Simulation summary

With PBEsol, we obtain for V3Mn4Si [R-3m] ([1-100] axis strained by +2%, remaining dimensions unchanged) a density of states within about 0.2 eV of the Fermi energy of 0.573 states/eV per atom, a spin polarization near EF of -48.91 %, a maximum atom-resolved spin moment of 0.562 μ_B and a longitudinal stress in uniaxial tension (+) or compression (−) of 8.056 GPa.